## hydroxylated α-Al2O3(0001) surface with 15.3 bridging OH groups per nm², Al atom (bonded to 3 C, and to O of the surface) of intact adsorbed AlEt3, coverage 0.73 per nm²
HSE06 ΔSCF on r²SCAN+rVV10 geometries results
remark: not checked against measurements
Al 2p3/2 core-level shift relative to Al bonded to 3 C in gas-phase AlEt3: -2.31 eV

## interstitial H in amorphous In-Ga-Zn oxide (In:Ga:Zn = 1:3:6), charge 0, with H bonded to Zn at 1.74 Å, Zn at 1.75 Å, and 2.42 Å from the nearest O
DFT (r2SCAN) results
remark: a learned potential made the glass
Bader charge of the hydrogen atom: -0.23 e

## SiH3CH3* ⟶ SiH2CH3* + H* at the Si-terminated (011) facet of PtSi (lattice constants b < a < c)
harmonic transition-state theory on RPBE//rev-vdW-DF2 results
remark: the reactant is unbound in this method, so this means little
base-10 logarithm of the forward reaction rate constant in s⁻¹ at 200 °C: 7.7
base-10 logarithm of the forward reaction rate constant in s⁻¹ at 300 °C: 8.4
base-10 logarithm of the forward reaction rate constant in s⁻¹ at 400 °C: 9.0

## non-crystalline In–Ga–Zn oxide with [In]:[Ga]:[Zn] = 1:1:4, O atom (bonded to 4 Zn; 3.81 Å from the defect) at interstitial H (charge +1; as a hydroxyl; nearest metals Zn at 2.3 Å, Zn at 2.4 Å, Zn at 2.4 Å, In at 2.5 Å and Zn at 2.6 Å)
DFT (r2SCAN) results
remark: such values missed their lab check; a learned potential made the glass; includes a lasting rearrangement of the glass
¹⁷O quadrupolar coupling constant C_Q: -2.43 MHz
asymmetry parameter η of the electric field gradient tensor: 0.85